{"formula": "trigonal NaPdIO₆", "sg": "P312, no. 149", "xc": "r2SCAN", "mean net atomic charge of Na from Bader analysis [e]": 0.91, "mean net atomic charge of Pd from Bader analysis [e]": 1.53, "mean net atomic charge of I from Bader analysis [e]": 3.54, "mean net atomic charge of O from Bader analysis [e]": -1.00}